Calculated properties

Task: estimate the PBEsol result for monoclinic Co10InRh3Ni2 (No. 6).
Answer: atomic volume 11.8 Å3/atom

Q: What does PET-MAD-S 1.6 (machine-learned potential) give for rhombohedral NaHS (No. 160)?
A: The atomic volume is 16.9 Å3/atom.

Q: What does PBEsol give for the (11-20) surface plane of trigonal NiSnSb2 (No. 156) (4.1 Å thick film)?
A: The workfunction is 4.60 eV.

Task: estimate the r2SCAN result for Fe(Ru) in tetragonal MgRu2Ge2 (No. 127) (substitution level 1/12).
Answer: substitutional energy 1.27 eV

Task: estimate the MS1 result for a sheet of InSiS3 (P-31m) (1 layer).
Answer: conduction band minimum below the vacuum level 3.99 eV

Task: estimate the TM result for a (110) slab of AgBSe2 (with a thickness of about 8 Å, orientation given in the ordered crystal's own axes).
Answer: conduction band minimum below the vacuum level 3.74 eV

Q: What does HSE06+D3 give for a two-dimensional (2D) nanosheet of orthorhombic CaSn2O3 (No. 62) (1 layer thick)?
A: The ionization energy is 5.31 eV.

Task: estimate the HSE06 result for Al(Zn) in tetragonal MgAgZn2 (No. 139) (substitution level 1/16).
Answer: DOS near EF (about ±0.4 eV) 0.248 states/eV per atom

Q: What does PBEsol give for the (001) surface plane of orthorhombic SiGe (No. 58) (7.9 Å thick hydrogen-passivated film)?
A: The conduction band minimum below the vacuum level is 3.46 eV.

Task: estimate the BEEF-vdW result for the (100) surface plane of orthorhombic InMnF3 (No. 40) (4.1 Å thick film) (remark: not the ground state).
Answer: maximum site-projected spin moment 4.498 μB

Q: What does HSE06 give for v(V)^0 in cubic ZrV4Mo (No. 216) (vs. pure elements, 24 atoms/cell) (remark: doubtful: it includes the strain energy of another functional's geometry)?
A: The E_form is 2.68 eV.

Task: estimate the BEEF-vdW result for the (110) surface plane of L10 VRh (15.3 Å thick film) (remark: doubtful: it includes the strain energy of another functional's geometry).
Answer: γ_surf 2.50 J/m²

Task: estimate the PBEsol result for the (110) surface plane of tetragonal Hf4ZrC5 (No. 87) (20.7 Å thick film).
Answer: γ_surf 2.95 J/m²

Q: What does HSE06 give for the (110) surface plane of cubic MgNbRuAl (No. 216) (17.7 Å thick film)?
A: The calculated bandgap is 0.00 eV.

Task: estimate the PBEsol result for Mn(Ru) in hexagonal Ru3Pt (No. 194) (with 5.56% manganese).
Answer: lattice parameter a 5.414 angstrom, unit-cell parameter c 4.303 angstrom, average distance from the dopant site to its 12 nearest neighbors 2.672 angstrom and ΔV/V (per-atom volumes) -0.458 %

Task: estimate the r²SCAN+D3(BJ)+SOC result for the (010) surface of AgCuAu2Sn2 (Cmme) (19.9 Å film) (remark: doubtful: it includes the strain energy of another functional's geometry).
Answer: γ_surf 1.09 J/m²

Task: estimate the r²SCAN+SOC result for Cd(In) in cubic HfPdAgIn (No. 216) (substitution level 1/8) (remark: doubtful).
Answer: substitutional energy 0.38 eV

Q: What does HSE06 give for CuH3NCl (I213)?
A: The calculated largest energy gap near the Fermi level is 3.584 eV and the calculated highest occupied to lowest unoccupied eigenvalue gap is 3.584 eV.

Q: What does PBEsol give for monoclinic La6SbAs5 (No. 12)?
A: The ΔEf is -1.48 eV per atom.

Task: estimate the AM05 result for Pt substituting for Zn in ZnO (F-43m) (1 in 16).
Answer: maximum site-projected spin moment 1.236 μB

Task: estimate the r2SCAN result for the (11-20) surface plane of rhombohedral Ga4BAs3Sb2 (No. 160) (4.0 Å thick film).
Answer: calculated min. direct gap 1.755 eV

Task: estimate the PBEsol result for the (110) surface plane of cubic Cs2OsCl6 (No. 225) (10.8 Å thick film).
Answer: total magnetic moment per atom 0.22 Bohr magnetons per atom

Task: estimate the TASK result for a two-dimensional (2D) nanosheet of monoclinic RhTeCl (No. 12) (2L).
Answer: ionization energy 5.39 eV

Task: estimate the PET-MAD-S 1.6 (machine-learned potential) result for monoclinic Cd6SSe4Te (No. 5).
Answer: lowest Γ-point phonon frequency excluding acoustic modes (imaginary reported as negative) 39.08 1/cm